Calculated properties

compound, symmetry, case, method, remark, result
reaction Si3H8* → SiH3SiH2* + SiH3* on Si-terminated CoSi2(111) precovered with 2.7 Me-amd per nm², -, "1.49 nm² cell, Me-amd: N,N'-dimethylacetamidinate", r2SCAN+rVV10//rev-vdW-DF2, "the same calculation in rev-vdW-DF2 missed its lab check on clean surfaces' barriers; the layer has a lower arrangement that the search missed; the barrier may be too high, as the path starts above the reactants' lowest state; the layer rearranges into a higher form than its reference, and a lower one may exist", "transition-state energy relative to the adsorbed reactant 1.17 eV; transition-state level on the energy profile, with the gas-phase reactant as zero 0.66 eV"
V_O with added H near the a-SiO2/a-InGaZnO4 interface (model 2), -, 3.2 Å into the a-InGaZnO4 from interface 1, HISS, one site in one model; the defect moves or rebonds away from this site; an unsure charge correction; a lower structure may be missing; the passivant doesn't stay bonded at the defect; includes a wider rearrangement of the stack; not checked against measurements, "energy required to remove the H atom to a free neutral atom at fixed defect charge +2 1.11 eV; H binding energy with E_F at the valence band edge of a-InGaZnO4 (free-atom reference, positive = bound) 5.72 eV; binding energy of H relative to a free H atom (positive if bound), Fermi level at midgap of amorphous InGaZnO4 3.94 eV"
non-crystalline Si3N4 with areal densities of 4.3 fluorine atoms/nm² and 4.3 NH groups/nm², -, "etch step (*N)3SiF + H(g) → (*N)2SiHF + *N• (H• breaking the Si-N back bond, from the Si side), site Si initially bonded to F (1.58 Å), N (1.73 Å), N (1.77 Å) and N (1.80 Å), breaking the 1.80 Å bond, 1.16 nm² cell", RPBE//r2SCAN+rVV10, "r2SCAN+rVV10 missed its lab check on barriers; a lower path may exist; its edge-sharing tetrahedra may be unusually reactive; one patch of a glass that a learned potential made; one site of one small amorphous model; semilocal DFT tends to lower or remove radicals' barriers; the surface is metastable, as it has a lower form", energy barrier from the adsorbed reactants to the transition state 0.36 eV; ΔE‡ measured from the separated reactants 0.35 eV; activation energy of the reverse reaction 0.98 eV; overall activation barrier ΔE‡ (largest uphill difference between any state and a subsequent one) 0.36 eV
TiAl3, I4/mmm, "Cr migration by the vacancy mechanism, starting from Cr on Al's site and a vacancy of Al, whose lowest pair has Cr moved to Ti's site", optB86b-vdW on r2SCAN geometries, -, transition-state chromium magnetic moment 2.46 μ_B
"MFM capacitor at V = 0 (film: Pca21 HfO2 (001), both electrodes: W (110))", -, "8 cation planes thick, bcc W strained to fit the film, abrupt single-domain model, polarization counted from cubic fluorite, with 1 O removed for each outermost cation at its top interface, polarized toward the top interface, at the interface that the polarization points away from", r2SCAN+rVV10, not checked against measurements, "areal density of O(film)–W(electrode) contacts 19.1 per nm²; minimum O(film)–W(electrode) interatomic distance d_min 2.08 Å; average O–W contact length (O in the film, W in the electrode) 2.19 Å; areal density of Hf(film)–W(electrode) contacts 29.3 per nm²; minimum Hf(film)–W(electrode) interatomic distance d_min 2.90 Å; average Hf–W contact length (Hf in the film, W in the electrode) 3.42 Å"
ordered Ga0.875Al0.125As, "F-43m, no. 216", "point defect Ag_Ga, ordered alloy, 24g site with 4-fold As coordination, mean distance 2.46 Å, atoms exchanged with the pure elemental phases", r2SCAN with HSE06 band edges, not checked against measurements, ΔH_f (E_F = E_VBM + E_g/2) 2.34 eV; most stable charge state with the Fermi level at midgap -2 e
Ru on Hf's site in a stack of amorphous HfO2 between Ru(0001) electrodes, -, "8.5 Å from the electrode's outer plane at interface 1, in the amorphous HfO2, at a site bonded to 7 O, 10.5×10¹³ per cm²", LAK, one site in one model; another charge is nearly as low, "charge state at the electrode Fermi level -1 e; electron transfer to the electrode from the defect (QTAIM/Bader), number of electrons -0.39; atoms-in-molecules (AIM) net charge on the ruthenium atom 1.57 e"
"cleavage of the B–N bond between B(NH2)(OH) and NHB(NH2)2 by HF (aq), cluster model of BN", -, "explicit solvation by 3 further H2O, 1 mol dm⁻³ etchant, by an associative mechanism", LC-ωPBE-D3(BJ)/SMD//B3LYP-D4, "this method missed its lab check; in ωB97M-V/SMD it lies below a neighboring minimum, so is no barrier from that side", "relative free energy of the second transition structure (H transfer) at 25 °C, with the sum of the isolated reactants set to zero 3.5 kJ mol⁻¹; G(TS3, H transfer) − G(isolated reactants) at 25 °C 3.1 kJ mol⁻¹"
2H-molybdenum diselenide, -, point defect Fe_Mo, r2SCAN+rVV10 with HSE06 band edges, this method missed its lab check on levels, 0–0 transition energy for hole capture starting from charge state -1 0.83 eV
bare p(2x2) Ge(100) slab with buckled Ge–Ge dimers, -, "band of the antisymmetric N-C stretch of CH3 bonded to N (mixed with the rock of CH3 bonded to N; the lower in wavenumber of 2 such; one mode per cell) at the reacting site after the step Hf(NMe2)4 → Hf(NMe2)3* + NMe2*, 1.3 nm² per periodic cell", r2SCAN+rVV10, the product may have lower forms, harmonic frequency ω 1043 cm^-1; harmonic frequency with H replaced by D 821 cm^-1
an extra La atom in organosilicate glass (SiCOH) with one methyl group to each Si, -, "charge +1, mean over cells", HSE06 on r2SCAN geometries, not checked against measurements; the glass is a bond-switching model; a saddle is unconfirmed; a lower path may be missing; charge or spin leaves the guest in some cells, "effective migration barrier over 10 Å, measured from the lowest site 3.43 eV"
amorphous In-Ga-Zn oxide (In:Ga:Zn = 1:4:1), -, "O atom (neighbours Ga at 1.83 Å (which has 4 O), Ga at 1.88 Å (5 O), Ga at 1.95 Å (5 O)), defect-free, quenched sample 4, 1 eV broadening, energy scale calibrated to ZnO's measured peak", LAK with a full core hole on r2SCAN geometries, not checked against measurements; a learned potential made the glass, oxygen K-edge photoabsorption cross section at peak 1 of 2 0.86 Mb; O K-edge XAS peak cross-section (peak 2 of 2) 0.82 Mb
silicon (Si), "Fd-3m, no. 227", "Na_i at the Lomer dislocation, Burgers vector 1/2⟨110⟩, line along ⟨110⟩, glide plane (001), core structure: 5/7 ring, one defect per 15.4 Å of line", dielectric-dependent r2SCAN hybrid on r2SCAN geometries, the same calculation in r2SCAN missed its lab check; the crystal between the cell's cores is strongly sheared, binding energy to the dislocation in charge state +1 (positive = attractive) 1.66 eV
2H-WSe2 (P63/mmc) with a substitutional Br_Se density of 5.0×10²⁰ cm⁻³ (1.56% of the Se sublattice), -, "bulk layered structure, periodically repeated neutral impurities, r2SCAN+rVV10 lattice of the pure host, spin-orbit coupling not included", r2SCAN on r2SCAN+rVV10 geometries, not checked against measurements, "energy of the lowest split conduction-band-edge level in the doped crystal relative to the undoped edge -0.088 eV; spectral weight (split conduction band edge, lowest level) 62 %; doping-induced energy shift of the second level from the bottom of the split CB edge manifold -0.027 eV; CB-edge spectral weight in the 2nd-lowest split level 30 %"
H2O* → OH* + H* on Mo(321) already carrying 6.3 × 10¹⁴ I adatoms/cm², -, slab cell with a surface area of 1.11 nm², harmonic transition-state theory on RPBE//rev-vdW-DF2, -, "log10 of the forward rate constant in s⁻¹ at 200 °C 8.1; log10 of the forward rate constant in s⁻¹ at 300 °C 8.8; log10 of the forward rate constant in s⁻¹ at 400 °C 9.3; lg(k_rev/s⁻¹) at 300 °C, site-normalised, unit coverages 0.1"
stibnite antimony trisulfide, -, "point defect P_S, substituting at Wyckoff site 4c with 3 Sb around it at a mean 2.72 Å, best-case growth environment for doping, P at 0 eV and S at -0.53 eV versus their elemental reservoirs", r2SCAN+rVV10 with HSE06 band edges, not checked against measurements, ΔH_f (E_F = E_VBM + E_g/2) 0.69 eV
reaction AlI3* → AlI2* + I* on Al/Sc-terminated Al3Sc(111) precovered with 2.5 (MeCp) per nm², -, slab cell with a surface area of 2.03 nm², optB88-vdW//rev-vdW-DF2, the same calculation in rev-vdW-DF2 missed its lab check on clean surfaces' barriers; the surface itself rearranges; it may split as it lands; may include a further rebuilding of the surface, transition-state energy relative to the adsorbed reactant 0.05 eV
α-cristobalite SiO2(101) with 4.9 single silanols per nm², -, "band of the O-H stretch of weakly hydrogen-bonded OH bonded to Si (the lower in wavenumber of 2 such; 3 modes per cell) at the reacting site before the step O-H* + Hf(OMe)4 → O-Hf(OMe)3* + MeOH, 1.6 nm² cell", rev-vdW-DF2, such values missed their lab check in r2SCAN+rVV10, harmonic band position averaged over modes with intensities as weights 3538 cm^-1
amorphous phase of In-Ga-Zn-O with 3:1:1 cation stoichiometry, -, "O atom (bonded to 2 In and 1 Zn at 1.89 to 2.13 Å), no defects, quench #6", HSE06 on r2SCAN geometries, such values missed their lab check; a learned potential made the glass, ¹⁷O QCC (C_Q) 5.09 MHz
RhCl(CO)2* → Rh(CO)2* + Cl* on Rh(111) already carrying 11.9 × 10¹⁴ Al adatoms/cm², -, slab cell with a surface area of 1.01 nm², rev-vdW-DF2, this method missed its lab check on clean surfaces' barriers; a bond is so stretched that an adsorbate may be little more than its pieces; an adsorbed state may be short-lived; it may split as it lands; the search may have missed a lower arrangement of the layer, transition-state energy relative to the adsorbed reactant 0.05 eV
a single Mo adatom at a B step (with a triangular microfacet) of Re(0001), -, -, transition-state theory on r2SCAN+rVV10, this method missed its lab check on barriers, jump rate per path over the step edge to the lower terrace at 25 °C 2.2e-12 s⁻¹; jump rate per path over the step edge to the lower terrace at 100 °C 1.7e-07 s⁻¹; jump rate per path over the step edge to the lower terrace at 250 °C 0.060 s⁻¹; jump rate per path over the step edge to the lower terrace at 400 °C 73 s⁻¹
the reaction SiH2I2* → SiHI2* + H* on Co/Si-terminated CoSi(100) precovered with 3.2 Me-amd per nm², -, "1.56 nm² cell, Me-amd: N,N'-dimethylacetamidinate", rev-vdW-DF2, "the layer has a lower arrangement that the search missed; the barrier may be too low, as DFT didn't follow the whole path", "r(Si···H) of the scissile bond in the transition structure 2.32 Å; imaginary frequency of the transition state (magnitude, rigid slab) 388 cm^-1; net QTAIM charge on the adsorbate in the transition state -0.48 e; ZPE correction to E_a,fwd -0.08 eV"
gas-phase dissociative electron attachment e⁻ + AuMe(PF3) → Au(PF3)⁻ + CH3, -, -, CCSD(T)//ωB97X-D3(BJ), not checked against measurements, thermochemical threshold E_th(0 K) 1.17 eV
Si on Ru's site in amorphous Ru72B28, -, mean over sites, r2SCAN meta-GGA, this method missed its lab check; a learned potential made the glass; some hops end in hardly any well; other atoms move most in some hops; some hops differ from the host atom's; sites were chosen for an easy hop of the host's atom, excess activation energy of vacancy-mediated hopping over Ru's own (hop barrier difference less vacancy binding) -0.05 eV